{"compound": "GdTe2 (gadolinium ditelluride)", "space_group": "P4/nmm, #129", "system": "(100) facet, t_film = 6.6 Å", "method": "GGA-PBEsol", "nearest-neighbor distance averaged over all atoms [Å]": 3.073, "height difference between the highest and lowest nuclei in the film [Å]": 4.686, "shortest nearest-neighbor distance [Å]": 3.028}
{"compound": "Ti5Sb3", "system": "(101) thin film, thickness ~7 Å, Nb replacing the outermost Ti atoms", "method": "GGA-PBEsol", "nearest-neighbor distance averaged over all atoms [Å]": 2.732, "vertical distance between the top and bottom atoms [Å]": 5.695, "nearest-neighbor distance between a substituted site and the rest of the film [Å]": 2.746}
{"compound": "TiSn4S8Se2", "space_group": "C2/m, #12", "system": "free-standing 2D crystal, 1-layer-thick film", "method": "r2SCAN+D3(BJ)", "nearest-neighbor distance averaged over all atoms [Å]": 2.549, "vertical distance between the top and bottom atoms [Å]": 3.367, "unit-cell edge length a [Å]": 3.639, "lattice constant b [Å]": 31.74}
{"compound": "Y2ZrAs3", "space_group": "I4/mmm, #139", "system": "(110) facet, t_film = 11.2 Å", "method": "r²SCAN", "nearest-neighbor distance averaged over all atoms [Å]": 2.758, "height difference between the highest and lowest nuclei in the film [Å]": 8.868, "shortest nearest-neighbor distance [Å]": 2.594}
{"compound": "Sb2SSeTe", "space_group": "C2/m", "system": "sheet, 3 layers", "method": "r2SCAN+D3(BJ)", "nearest-neighbor distance averaged over all atoms [Å]": 2.825, "vertical distance between the top and bottom atoms [Å]": 26.71, "mean interlayer d-spacing [Å]": 9.854}
{"compound": "Zr3Pt3ZnAl2", "system": "(010) thin film, thickness ≈ 12 Å, indexed as {10-10} in the underlying hexagonal cell, Ni substituted for the outermost Pt", "method": "GGA-PBEsol", "nearest-neighbor distance averaged over all atoms [Å]": 2.587, "vertical distance between the top and bottom atoms [Å]": 10.40, "nearest-neighbor distance between a substituted site and the rest of the film [Å]": 2.486}
{"compound": "VW", "system": "(100) thin film, thickness ~8 Å, Ti replacing the outermost V atoms", "method": "GGA-PBEsol", "nearest-neighbor distance averaged over all atoms [Å]": 2.582, "vertical distance between the top and bottom atoms [Å]": 6.256, "nearest-neighbor distance between a substituted site and the rest of the film [Å]": 2.640}
{"compound": "Ag2Zn2TeO6", "space_group": "C2/m, #12", "system": "(010) facet, t_film = 4.6 Å", "method": "HSE", "nearest-neighbor distance averaged over all atoms [Å]": 1.999, "height difference between the highest and lowest nuclei in the film [Å]": 2.899, "shortest nearest-neighbor distance [Å]": 1.912}
{"compound": "CeOBiS2", "space_group": "P4/nmm, #129", "system": "(100) facet, t_film = 4.0 Å", "method": "GGA-PBEsol", "nearest-neighbor distance averaged over all atoms [Å]": 2.407, "height difference between the highest and lowest nuclei in the film [Å]": 4.541, "shortest nearest-neighbor distance [Å]": 2.217}
{"compound": "SrO3", "space_group": "Aea2, #41", "system": "(100) facet, t_film = 8.8 Å", "method": "HSE", "nearest-neighbor distance averaged over all atoms [Å]": 1.691, "height difference between the highest and lowest nuclei in the film [Å]": 7.364, "shortest nearest-neighbor distance [Å]": 1.420}
{"compound": "FeSb2", "space_group": "Pnnm", "system": "(010) surface, 12.9 Å film", "method": "GGA-PBEsol", "remark": "doubtful", "nearest-neighbor distance averaged over all atoms [Å]": 2.524, "height difference between the highest and lowest nuclei in the film [Å]": 11.71, "shortest nearest-neighbor distance [Å]": 2.509}
{"compound": "Cd3ZnS2Se2", "space_group": "Amm2, #38", "system": "(010) facet, t_film = 15.8 Å", "method": "GGA-PBEsol", "nearest-neighbor distance averaged over all atoms [Å]": 2.465, "height difference between the highest and lowest nuclei in the film [Å]": 15.48, "shortest nearest-neighbor distance [Å]": 2.404}
{"compound": "Mo3IrPt2", "space_group": "P2/m, #10", "system": "(001) facet, t_film = 13.3 Å", "method": "r²SCAN", "nearest-neighbor distance averaged over all atoms [Å]": 2.668, "height difference between the highest and lowest nuclei in the film [Å]": 11.13, "shortest nearest-neighbor distance [Å]": 2.642}
{"compound": "HfZrAg2", "system": "(110) film, about 7 Å thick, with Ti for the outermost Zr", "method": "GGA-PBEsol", "nearest-neighbor distance averaged over all atoms [Å]": 2.797, "vertical distance between the top and bottom atoms [Å]": 4.892, "nearest-neighbor distance between a substituted site and the rest of the film [Å]": 2.726}
{"compound": "Mg8Ag6Sn", "space_group": "R-3, #148", "system": "(11-20) facet, t_film = 8.0 Å", "method": "r²SCAN", "nearest-neighbor distance averaged over all atoms [Å]": 2.745, "height difference between the highest and lowest nuclei in the film [Å]": 6.244, "shortest nearest-neighbor distance [Å]": 2.711}
{"compound": "AgGa3Al", "space_group": "P63mc, #186", "system": "(10-10) facet, t_film = 7.7 Å", "method": "GGA-PBEsol", "nearest-neighbor distance averaged over all atoms [Å]": 2.702, "height difference between the highest and lowest nuclei in the film [Å]": 7.098, "shortest nearest-neighbor distance [Å]": 2.635}
{"compound": "V8Mo", "space_group": "I4/mmm", "system": "(100) surface, 17.9 Å film", "method": "r²SCAN", "nearest-neighbor distance averaged over all atoms [Å]": 2.539, "height difference between the highest and lowest nuclei in the film [Å]": 16.17, "shortest nearest-neighbor distance [Å]": 2.450}
{"compound": "La9Ga4", "space_group": "I4/m, #87", "system": "(001) facet, t_film = 7.6 Å", "method": "r²SCAN", "nearest-neighbor distance averaged over all atoms [Å]": 3.105, "height difference between the highest and lowest nuclei in the film [Å]": 6.275, "shortest nearest-neighbor distance [Å]": 3.070}
{"compound": "La2PdAgGe2", "space_group": "P-6m2, #187", "system": "(11-20) facet, t_film = 8.8 Å", "method": "r²SCAN", "nearest-neighbor distance averaged over all atoms [Å]": 2.698, "height difference between the highest and lowest nuclei in the film [Å]": 6.894, "shortest nearest-neighbor distance [Å]": 2.518}
{"compound": "σ-dinickel diphosphate", "system": "(010) facet, t_film = 4.9 Å", "method": "HSE", "remark": "not the ground state", "nearest-neighbor distance averaged over all atoms [Å]": 1.616, "height difference between the highest and lowest nuclei in the film [Å]": 3.909, "shortest nearest-neighbor distance [Å]": 1.513}
{"compound": "CaAg2S2", "space_group": "P-3m1, #164", "system": "(11-20) facet, t_film = 8.3 Å", "method": "HSE", "nearest-neighbor distance averaged over all atoms [Å]": 2.603, "height difference between the highest and lowest nuclei in the film [Å]": 6.389, "shortest nearest-neighbor distance [Å]": 2.547}
{"compound": "FrMnBr3", "space_group": "P63/mmc, #194", "system": "(10-10) facet, t_film = 19.8 Å", "method": "HSE", "remark": "not the ground state", "nearest-neighbor distance averaged over all atoms [Å]": 2.926, "height difference between the highest and lowest nuclei in the film [Å]": 17.88, "shortest nearest-neighbor distance [Å]": 2.668}
{"compound": "Y6Rh5Cu", "space_group": "Cmmm, #65", "system": "(010) facet, t_film = 14.3 Å", "method": "r²SCAN", "nearest-neighbor distance averaged over all atoms [Å]": 2.883, "height difference between the highest and lowest nuclei in the film [Å]": 12.29, "shortest nearest-neighbor distance [Å]": 2.769}
{"compound": "La2Rh2Pd", "space_group": "P4/mbm, #127", "system": "(101) facet, t_film = 12.0 Å", "method": "r²SCAN", "nearest-neighbor distance averaged over all atoms [Å]": 2.679, "height difference between the highest and lowest nuclei in the film [Å]": 11.50, "shortest nearest-neighbor distance [Å]": 2.354}
{"compound": "Cu8Al", "space_group": "I4/mmm, #139", "system": "(100) facet, t_film = 7.6 Å", "method": "r²SCAN", "nearest-neighbor distance averaged over all atoms [Å]": 2.474, "height difference between the highest and lowest nuclei in the film [Å]": 6.157, "shortest nearest-neighbor distance [Å]": 2.454}
{"compound": "Cs2BaI4", "space_group": "C2/m, #12", "system": "(010) facet, t_film = 7.6 Å", "method": "r²SCAN", "nearest-neighbor distance averaged over all atoms [Å]": 3.495, "height difference between the highest and lowest nuclei in the film [Å]": 5.845, "shortest nearest-neighbor distance [Å]": 3.313}
{"compound": "WGe2", "space_group": "I4/mmm", "system": "(101) surface, 15.3 Å film", "method": "r²SCAN", "nearest-neighbor distance averaged over all atoms [Å]": 2.650, "height difference between the highest and lowest nuclei in the film [Å]": 14.33, "shortest nearest-neighbor distance [Å]": 2.613}
{"compound": "CaZnAs", "space_group": "C2/m, #12", "system": "(010) facet, t_film = 8.4 Å", "method": "HSE", "nearest-neighbor distance averaged over all atoms [Å]": 2.642, "height difference between the highest and lowest nuclei in the film [Å]": 6.452, "shortest nearest-neighbor distance [Å]": 2.455}
{"compound": "HgS (mercury(II) sulfide)", "space_group": "Pmmn, #59", "system": "(100) facet, t_film = 6.3 Å", "method": "HSE", "nearest-neighbor distance averaged over all atoms [Å]": 2.486, "height difference between the highest and lowest nuclei in the film [Å]": 4.425, "shortest nearest-neighbor distance [Å]": 2.440}
{"compound": "Mg3Ga", "space_group": "Pm-3m", "system": "(111) surface, 12.5 Å film", "method": "r²SCAN", "nearest-neighbor distance averaged over all atoms [Å]": 3.011, "height difference between the highest and lowest nuclei in the film [Å]": 10.11, "shortest nearest-neighbor distance [Å]": 2.980}
{"compound": "SnSi3C2Ge2", "space_group": "Fmm2, #42", "system": "(110) facet, t_film = 9.8 Å", "method": "r²SCAN", "nearest-neighbor distance averaged over all atoms [Å]": 2.049, "height difference between the highest and lowest nuclei in the film [Å]": 9.971, "shortest nearest-neighbor distance [Å]": 1.822}
{"compound": "CsTlTeSe2", "space_group": "C2/m", "system": "(010) surface, 5.4 Å film", "method": "r²SCAN", "nearest-neighbor distance averaged over all atoms [Å]": 2.853, "height difference between the highest and lowest nuclei in the film [Å]": 3.571, "shortest nearest-neighbor distance [Å]": 2.533}